Simulation summary

HSE06 run on C15 Laves phase TaV2, tantalum-site bismuth, 25% Bi finished: density of states within about 0.4 eV of the Fermi level = 0.732 states/eV per atom
PBEsol run on Mg5Y (R32), neutral vacant magnesium site (next to 9 Mg and 3 Y), 24-atom cell finished: density of states within about 0.4 eV of the Fermi level = 0.721 states/eV per atom
HSE06 run on YSc6Se8 (I4/mmm), selenium-site chlorine (6-fold site), 1 in 16 finished: density of states within about 0.4 eV of the Fermi level = 0.291 states/eV per atom
PBEsol run on Ti2S3 (R-3), Co substituting for Ti (site 2 of 3), 1 in 12 finished: density of states within about 0.4 eV of the Fermi level = 0.602 states/eV per atom, spin polarisation near the Fermi level = 0.83 %, largest spin moment on one atom = 1.370 μB
r2SCAN run on Hf4Zr3C2N5 (I4mm) finished: density of states within about 0.4 eV of the Fermi level = 0.262 states/eV per atom
PBEsol run on Ir2CoAl4 (R-3m), neutral antisite iridium on the aluminum sublattice (13-fold site), 28-atom cell finished: density of states within about 0.4 eV of the Fermi level = 0.594 states/eV per atom
MS1 run on Mg3Y3PtPd2 (P31m) finished: density of states within about 0.4 eV of the Fermi level = 0.693 states/eV per atom
r2SCAN+SOC run on TaBi6O12 (R-3), neutral helium at an interstitial site, 38-atom cell (remark: doubtful: the cells may differ in a second way, such as a distortion that only some of them made, so their differences needn't come from the stated change) finished: density of states within about 0.4 eV of the Fermi level = 0.025 states/eV per atom
HLE17 run on VNb2TaC4 (R-3m), carbon-site boron (next to 3 Nb and 3 Ta), 1 in 16 finished: density of states within about 0.4 eV of the Fermi level = 0.461 states/eV per atom
HSE06+D3(BJ) run on W3ReS7Se (P3m1), sulfur-site fluorine (site 7 of 7), 1 in 21 finished: density of states within about 0.4 eV of the Fermi level = 0.210 states/eV per atom
optB88-vdW run on Sc4ZnN3 (P63/mmc), C substituting for N (site 2 of 2), 16.7% C finished: density of states within about 0.4 eV of the Fermi level = 0.444 states/eV per atom
r2SCAN run on Fe6ZnInN2 (Fm-3m), neutral antisite iron on the indium sublattice, 40-atom cell finished: density of states within about 0.4 eV of the Fermi level = 0.637 states/eV per atom, spin polarisation near the Fermi level = -67.94 %, net spin moment of the cell = 58.03 μB, largest spin moment on one atom = 3.067 μB
PBEsol run on Ni7GaAs2 (I4/mmm), arsenic-site aluminum, 1 in 10 finished: density of states within about 0.4 eV of the Fermi level = 0.590 states/eV per atom
vdW-DF2 run on Ba2Pd4AuSb3 (P-4m2) finished: density of states within about 0.4 eV of the Fermi level = 0.497 states/eV per atom
vdW-DF-C09 run on Mg6IrBi2 (P31m) finished: density of states within about 0.4 eV of the Fermi level = 0.372 states/eV per atom
PBEsol run on FrRhF6 (R-3) finished: density of states within about 0.4 eV of the Fermi level = 0.535 states/eV per atom, spin polarisation near the Fermi level = -92.48 %, largest spin moment on one atom = 1.031 μB
HSE06 run on W5MoN6 (P3m1), neutral vacant nitrogen site (site 2 of 6), 48-atom cell finished: density of states within about 0.4 eV of the Fermi level = 0.548 states/eV per atom
r2SCAN run on Zr2MnIr2CuAl2 (P-4m2) finished: density of states within about 0.4 eV of the Fermi level = 0.444 states/eV per atom
r2SCAN run on Ir3NiB3 (R-3) finished: density of states within about 0.4 eV of the Fermi level = 0.346 states/eV per atom
PBEsol run on MnPt3 (P63/mmc) finished: density of states within about 0.4 eV of the Fermi level = 1.016 states/eV per atom, spin polarisation near the Fermi level = 29.66 %, largest spin moment on one atom = 3.753 μB [measured: MnPt3 (Cu3Au type, Pm-3m): ordered moment 3.6 μB (for Mn, 77 K, neutron diffraction and magnetization)]
r2SCAN run on PdCuSn4 (Fmmm), neutral antisite palladium on the copper sublattice, 24-atom cell finished: density of states within about 0.4 eV of the Fermi level = 0.394 states/eV per atom
HSE06 run on Hf2Ta3Nb3C8 (C2/m), hafnium-site manganese, 1 in 4 finished: density of states within about 0.4 eV of the Fermi level = 0.257 states/eV per atom, spin polarisation near the Fermi level = 2.17 %, net spin moment of the cell = 4.323 μB, largest spin moment on one atom = 4.081 μB
r2SCAN run on AgPd4Sn (F-43m) finished: density of states within about 0.4 eV of the Fermi level = 0.578 states/eV per atom
SCAN+rVV10 run on ZrTa2Si2 (P4/mbm), zirconium-site titanium, 1 in 6 finished: density of states within about 0.4 eV of the Fermi level = 0.303 states/eV per atom
LDA run on Ti6Al2PN (C2/m) finished: density of states within about 0.4 eV of the Fermi level = 0.730 states/eV per atom
PBEsol run on rock-salt zirconium nitride (Fm-3m), zirconium-site cerium, 1 in 16 finished: density of states within about 0.4 eV of the Fermi level = 0.360 states/eV per atom
HSE06 run on BaMg2Ag2Ga2 (R-3m), gallium-site indium, 1 in 8 finished: density of states within about 0.4 eV of the Fermi level = 0.438 states/eV per atom
r2SCAN+SOC run on Ba4O3 (R-3m), barium-site potassium (3-fold site), 1 in 16 finished: density of states within about 0.4 eV of the Fermi level = 0.335 states/eV per atom
optB88-vdW run on rutile vanadium dioxide, vanadium-site iron, 1 in 8 finished: density of states within about 0.4 eV of the Fermi level = 0.596 states/eV per atom, spin polarisation near the Fermi level = 32.78 %, net spin moment of the cell = 9.505 μB, largest spin moment on one atom = 3.291 μB
r2SCAN run on L12 PtNi3, platinum-site iridium, 1 in 8 (remark: doubtful: the cells may be in different spin or electronic states, so their differences needn't come from the stated change) finished: density of states within about 0.4 eV of the Fermi level = 1.093 states/eV per atom, spin polarisation near the Fermi level = -66.59 %, net spin moment of the cell = 23.62 μB, largest spin moment on one atom = 0.898 μB
HSE06 run on Hf5AlSn2 (C2/c) finished: density of states within about 0.4 eV of the Fermi level = 0.613 states/eV per atom
PBEsol run on MnRh6SiAs3 (P-6m2), neutral vacant rhodium site (4-fold site), 33-atom cell finished: density of states within about 0.4 eV of the Fermi level = 0.491 states/eV per atom, spin polarisation near the Fermi level = -12.38 %, net spin moment of the cell = 12.96 μB, largest spin moment on one atom = 4.220 μB